Simulation summary

A slab model of the (100) surface of YRh2Ga2 (about 8 Å thick (on the ordered crystal's own axes)) was studied in r²SCAN, where its N(E) within ~0.2 eV of E_F equals 0.463 states/eV per atom. Within HISS, Pb4O2SBr2(010) (C2/m, No. 12) (8.1 Å film) is found to have an E_vac − E_VBM of 5.88 eV. Na substituting for Al in Pt3Al (Pm-3m) (1 in 8) was studied in r²SCAN, where its ΔE_sub equals 2.33 eV. A Re-on-Si substitution (ReSi) in CsCl-type ruthenium monosilicide (Pm-3m, No. 221) (1 in 16) was studied in PBEsol, where its ΔE_sub equals 3.94 eV. Y3RuIn3Ge2(10-10) (P-62m, No. 189) (6.3 Å film) was studied in r²SCAN, where its vacuum work function equals 3.44 eV. Within PBEsol, a Rb-on-Ba substitution (RbBa) in CsLi2BaBr5 (P4/mmm, No. 123) (1 in 4) is found to have a ΔE_sub of 4.04 eV. Within AM05+U, a Fe-on-Ni substitution (FeNi) (site 1 of 2) in Ni3Se4O10Cl2 (C2/m, No. 12) (16.7% Fe) (remark: not the ground state) is found to have a total spin magnetic moment of the cell of 14 Bohr magnetons and a maximum local spin moment of 3.754 Bohr magnetons. Cd2HgS3 (Imm2, No. 44) was studied in PBEsol, where its mean atomic volume equals 25.0 Å³ per atom. Within HSEsol, the (101) surface of V3Cr2Ru (P4/mmm) (5.5 Å film) is found to have a N(E) within ~0.2 eV of E_F of 0.587 states/eV per atom. ordered Cd0.6Zn0.4Te (I-4m2, No. 119) was studied in HSE06, where its mean atomic volume equals 32.7 Å³ per atom. Within HISS, Al3AsSb2(100) (I-4m2, No. 119) (4.3 Å film) is found to have an E_vac − E_CBM of 3.54 eV. Neutral antisite Co on the Pt sublattice (Co_Pt) in VCo2Pt (R-3m, No. 166) (36-atom cell) was studied in PBEsol (remark: doubtful), where its average outward breathing displacement of the defect's nearest neighbours equals -0.047 Å and its greatest distance moved by any host atom equals 0.056 Å. A neutral missing S atom (VS) (site 1 of 2) in ordered SnS0.5Se1.5 (P3m1, No. 156) (36-atom cell) was studied in r²SCAN+D3(BJ), where its theoretical widest gap in the density of states around E_F equals 0.926 eV and its theoretical energy gap between occupied and unoccupied states equals 0.926 eV. Within PBEsol, ordered In0.5Al0.5Se(010) (P-1, No. 2) (15.1 Å film) is found to have an average nearest-neighbour interatomic distance of 2.543 Å, a film thickness measured between the outermost atomic centers of 13.50 Å and a shortest interatomic distance d_min of 2.387 Å. Within r²SCAN, delta-hafnium nitride is found to have a N(E) within ~0.4 eV of E_F of 0.288 states/eV per atom. Within PBEsol, the (001) surface of Ni2Al5 (C2/c) (6.6 Å film) is found to have a vacuum work function of 4.45 eV. Within PBEsol, Zr3Ta5C8 (Cm) is found to have a N(E) within ~0.4 eV of E_F of 0.277 states/eV per atom. Neutral antisite Al on the Sc sublattice (AlSc) in ScAuAl (P-62c, No. 190) (36-atom cell) was studied in rVV10, where its N(E) within ~0.4 eV of E_F equals 0.462 states/eV per atom. Within HISS+SOC, ScPdAuZn(110) (F-43m, No. 216) (6.8 Å film) is found to have a theoretical bandgap of 0.00 eV. Within r²SCAN, ordered Mg2.5Zn0.5Ag2 (P4/mmm, No. 123) (remark: doubtful) is found to have a N(E) within ~0.4 eV of E_F of 0.256 states/eV per atom. Within r²SCAN, a Ge-on-Ga substitution (GeGa) in Ba3Zn4Ga2 (C2/m, No. 12) (25% Ge) is found to have a per-atom volume change ΔV/V_0 of -0.657 %. V8Ni7Rh (Imm2) was studied in r²SCAN, where its N(E) within ~0.4 eV of E_F equals 1.182 states/eV per atom. A Ta-on-Nb substitution (TaNb) (site 3 of 3) in Nb5Ru6Pt (C2/m, No. 12) (1 in 10) was studied in HSE06 (remark: doubtful: the cells may differ in a second way, such as a distortion that only some of them made, so their differences needn't come from the stated change), where its N(E) within ~0.4 eV of E_F equals 0.401 states/eV per atom. Within r²SCAN, a Sb-on-Ge substitution (SbGe) (next to 5 Ge, 2 Nb and 3 Ti) in TiNb2Ge6 (C222, No. 21) (1 in 24) is found to have a lattice parameter along the a axis of 4.973 Å, a lattice parameter b of 8.643 Å, a unit-cell edge length c of 6.798 Å, an average bond length at the dopant site (10 nearest neighbors) of 2.856 Å and a per-atom volume change ΔV/V_0 of 1.300 %.